Simulation summary

Formula & Method & Remark & Result & expt. \\
\hline
MoS2(0001) (R3m) on top of CeO2(111) (Fm-3m) & r2SCAN+rVV10 with HSE06 band edges & - & VBM of MoS2 relative to CeO2 1.31 eV; CBM of MoS2 relative to CeO2 -0.754 eV & - \\
P4/nmm TmOI(001) on I-42d CuGaSe2(110) & r2SCAN+rVV10 with HSE06 band edges & 4f levels left out & VBM of TmOI relative to CuGaSe2 -0.963 eV; CBM of TmOI relative to CuGaSe2 1.69 eV & - \\
β-gallia-structured Al2O3(100)/Au(111) interface & r2SCAN+rVV10 & this method failed a lab check: a work of adhesion's change between two substrates & work of separation 0.530 J m⁻²; interfacial work of adhesion (bounded above by 2γ of the metal) 0.530 J m⁻²; contact angle 125 ° & Au on Al2O3: work of adhesion = 0.53 J/m² (polycrystal, sintered at 1000 C in air) \\
Cmc21 MoP2(111) on R-3m Bi2Te3(0001) & r2SCAN+rVV10 & - & shortest interatomic distance across the interface 2.88 Å; interface dipole potential 0.425 eV & - \\